DFT results

Rb2WClI3Br2 (Cm) by PET-MAD-S 1.6 (machine-learned potential) (remark: doubtful: the cell and its end members may not have kept one structure) → energy of mixing ΔE_mix (reference states: Rb2WClBr5 and Rb2WClI5, both in space group I4mm) -0.196 meV/atom
Rb2WClI4Br (I4mm) by PET-MAD-S 1.6 (machine-learned potential) (remark: doubtful: the cell and its end members may not have kept one structure) → energy of mixing ΔE_mix (reference states: Rb2WClBr5 and Rb2WClI5, both in space group I4mm) -7.652 meV/atom